First-principles data

formula & symmetry & system & functional & remark & result \\
\hline
amorphous Si3N4 with 4.3 NH2 and 4.3 NH per nm², carrying the product of N-H* + Mo(NtBu)2(NMe2)2 → N-Mo(NtBu)2(NMe2)* + HNMe2 & - & reaction Mo(NtBu)2(NMe2)* + H2 → MoH(NtBu)(NHtBu)(NMe2)*, 2.33 nm² cell, gas at 10 Pa & transition-state theory on optB88-vdW//r2SCAN+rVV10 & not checked against measurements; its edge-sharing tetrahedra may be unusually reactive; one patch of a glass that a learned potential made; the product can fall back, so it assumes a further step that takes 1 s; the slab has a lower form; with estimated vibrations & log10(net TOF / s⁻¹) at 150 °C, without competing reactions -16.5; log10(net TOF / s⁻¹) at 250 °C, without competing reactions -15.6; log10(net TOF / s⁻¹) at 350 °C, without competing reactions -15.0; log10(net TOF / s⁻¹) at 450 °C, without competing reactions -14.5 \\
gaseous GeCl(OH)3⁻ & - & doublet, anion of: chlorotrihydroxygermane & ωB97X-D3(BJ) & - & Hirshfeld partial charge on germanium 0.32 e; Hirshfeld partial charge on chlorine -0.51 e; minimum Hirshfeld fragment charge q(OH) of one hydroxo ligand -0.28 e; highest Hirshfeld charge on an OH ligand -0.27 e; Hirshfeld spin population ρ_spin(Ge) 0.57; Hirshfeld spin population ρ_spin(Cl) 0.16 \\
the (-401) twin boundary in β-Ga2O3 & - & - & r²SCAN & not checked against measurements & work of separation per unit area 1.16 J/m^2 \\
α-cristobalite SiO2(101) with 4.9 single Si-OH groups per nm² & - & reaction O-SiMe3* + O3 → O-SiMe2(CH2-OOOH)* (oxidant's insertion; following O-H* + SiMe3(NMe2) → O-SiMe3* + HNMe2; the grafted Si is bonded to one O of the surface), in-plane supercell area 1.63 nm² & RPBE//r2SCAN+rVV10 & not checked against measurements; a spin crossing wasn't calculated; one determinant describes ozone poorly & barrier height referenced to the adsorbed state 0.82 eV; saddle-point energy relative to the separated reactants 0.94 eV; reverse activation energy 2.21 eV; max(Ej − Ei) over all states i and later states j of the reaction path 0.94 eV \\
ZB GaAs & - & B(As), defect charge of -2 & r²SCAN & - & B displacement from the ideal lattice site 0.01 Å \\
Pt2Mo-type Ni2V & No. 71 & - & r²SCAN & not checked against measurements & V s contribution to the projected density of states at the Fermi level 3 %; V p contribution to the projected density of states at the Fermi level 1 %; V d-orbital share of the PDOS at EF 43 %; Ni s contribution to the projected density of states at the Fermi level 2 %; Ni p contribution to the projected density of states at the Fermi level 4 %; Ni d-orbital share of the PDOS at EF 48 % \\
amorphous In-Ga-Zn oxide (In:Ga:Zn = 2:1:1) & - & O atom (bonded to 1 In and 3 Zn; 3.54 Å from the defect) at interstitial H (charge +1; as a hydroxyl; nearest metals Zn at 2.3 Å, In at 2.6 Å, In at 2.7 Å, In at 2.9 Å and In at 2.9 Å) & r²SCAN & not checked against measurements; a learned potential made the glass; without the cell's charged background, about 0.2 eV higher per unit of positive charge; with the core hole its sign may differ & initial-state O 1s binding energy relative to the average for oxygen in the defect-free film 0.05 eV; initial-state O 1s core-level binding energy shift relative to the same atom in the defect-free structure 0.05 eV \\
the gas-phase dissociative ionization e⁻ + W(NH2)3 → W(NH2)2⁺ + NH2 + 2 e⁻ & - & - & B2GP-PLYP-D3(BJ)//ωB97X-D3(BJ) & not checked against measurements & thermochemical threshold Eth(0 K) 10.61 eV \\
gas-phase ion-pair formation e⁻ + Hf(OMe)4(CO) → Hf(OMe)3(CO)⁺ + OCH3⁻ + e⁻ & - & - & ωB97M-V//ωB97X-D3(BJ) & not checked against measurements & thermochemical threshold Eth(0 K) 8.56 eV \\
gaseous AlF(OH)⁻ & - & singlet, anion of: fluoro(hydroxo)aluminium & ωB97X-D3(BJ) & - & Hirshfeld partial charge on aluminum -0.20 e; Hirshfeld partial charge on fluorine -0.41 e; OH group charge (Hirshfeld) -0.40 e \\
otherwise H-covered Si(110) & - & band of the bend of SiH bonded to three Si (2 modes per cell) at the reacting site after the step SiH3* → SiH* + H2(g) (at two bonded surface atoms (Si-SiH3 and Si-H)), 1.3 nm² cell & rev-vdW-DF2 & the product may have lower forms & harmonic freq. (intensity-weighted avg.) 607 cm^-1 \\
Ga–N bond scission in aqueous Ga(OH)2(H2O)-NHGa(OH)2(H2O), a molecular model of GaN, by H2O with the aid of NH3 & - & 3 more waters included explicitly, 1 mol dm⁻³ etchant, proceeds by hydrolysis & ωB97M-V/C-PCM//B3LYP-D4 & this method missed its lab check; includes the metal's uptake of water; the metal may hold too few waters; forms with a further bridge, which can be much lower, were left out & complexation free energy at 25 °C (reactant complex minus separated reactants) -25.9 kJ mol⁻¹; Gibbs energy of activation Δ‡G from separated reactants (gallium–nitrogen bond cleavage, T = 25 °C) 28.2 kJ mol⁻¹; free energy of the product complex with respect to the isolated reactants at 25 °C -36.5 kJ mol⁻¹ \\